First-principles data

r2SCAN on HSE06 geometries gives a complex of an oxygen vacancy and an aluminum-on-germanium substitution (V<sub>O</sub>–Al<sub>Ge</sub>) in argutite (GeO<sub>2</sub>) (charge 0, spin 1/2, about C2v symmetry, nucleus: O with 3 Ge at 1.88 to 1.90 Å, 1.9 Å from the atom with the most spin, mean of 4 alike) (remark: this charge is never the stable one; in a test radical the isotropic part was over 25% off the all-electron value) an isotropic ¹⁷O hyperfine coupling a of -49.0 MHz and an axial ¹⁷O hyperfine coupling b (A∥ = a + 2b) of -5.07 MHz.
PBEsol on HSE06 geometries gives interstitial H (charge 0; spin moment 1 μB; 1.3 Å into the amorphous SiO2 from the Si/SiO2 interface at the channel's upper face; nearest its centre are H at 0.0 Å, Si at 1.5 Å and O at 2.5 Å) in a stack of ZrO<sub>2</sub>/SiO<sub>2</sub>/Si(001) (remark: atoms' shifts narrowly missed their lab check; one small model of the interface) an initial-state Si 2p binding-energy shift caused by the defect (one atom 1.5 Å from the defect's centre) of -0.04 eV, an initial-state O 1s binding-energy shift caused by the defect (mean over 2 atoms 2.5 Å from the defect's centre) of 0.01 eV, an initial-state O 1s binding-energy shift caused by the defect (one atom 2.6 Å from the defect's centre) of 0.02 eV, an initial-state O 1s binding-energy shift caused by the defect (one atom 2.8 Å from the defect's centre) of 0.02 eV, an initial-state O 1s binding-energy shift caused by the defect (mean over 2 atoms 3.0 Å from the defect's centre) of 0.03 eV and an initial-state Si 2p binding-energy shift caused by the defect (one atom 3.0 Å from the defect's centre) of 0.01 eV.